## ScAl in Pm-3m, Fe migration by the vacancy mechanism, on Al's site, paired with a vacancy of Al, rich limits set by the pure elements or spontaneous vacancies, ignoring other compounds
RPBE on r2SCAN geometries results
remark: the same calculation in r2SCAN missed its lab check; the whole cell distorts, so it may depend on the cell's size; an upper bound; diffusion in real samples may be far faster
Q with thermal equilibrium vacancies (Sc-rich limit): 2.82 eV
Q with thermal equilibrium vacancies (Al-rich limit): 3.69 eV

## process PCl2(NiPr2)(g) + e⁻ → PCl2(g) + NiPr2⁺(g, rearranged) + 2e⁻
B2GP-PLYP-D3(BJ)//ωB97X-D3(BJ) results
remark: not checked against measurements
thermochemical onset at 0 K: 7.69 eV